First-principles data

monoclinic hafnium dioxide (#14), Hf-site Sr neighboring O-site C, in its lowest form at each charge
functional: DD-r2SCAN
remark: the pair may not be bound; the supercell may bias an open shell's anisotropy; not checked against measurements
sensitivity of the defect formation energy to biaxial tensile strain in the (001) plane, charge state -3, electron chemical potential at the VBM: -470 meV/%
slope of defect formation energy vs. tensile strain, uniaxial stress along [100], charge -3, Fermi level at the valence band edge: -246 meV/%